First-principles data

Q: What does r2SCAN give for NaCsO (space group P4/nmm, tetragonal)?
A: The density is 4.45 g cm⁻³, the decomposition energy ΔEd (compound minus competing phases) is 12 meV/atom and the cohesive energy (E_coh) is 2.76 eV/atom.